At the ωB97X-D3(BJ) level, gaseous SnF(NH2)2 (name: diamidofluorotin) shows an algebraically smallest sum of Hirshfeld atomic spin populations over one amido ligand of 0.18 and a highest Hirshfeld spin population ρ_spin on a single NH₂ ligand of 0.23. According to ωB97X-D3(BJ), gaseous SiCl(NH2)3⁺ (doublet, cation of: triaminochlorosilane) has an algebraically smallest sum of Hirshfeld atomic spin populations over one amido ligand of 0.00 and a highest Hirshfeld spin population ρ_spin on a single NH₂ ligand of 0.48. At the ωB97X-D3(BJ) level, gaseous GaCl(NH2)2⁺ (doublet, cation of: diamidochlorogallium) shows an algebraically smallest sum of Hirshfeld atomic spin populations over one amido ligand of 0.04 and a highest Hirshfeld spin population ρ_spin on a single NH₂ ligand of 0.93.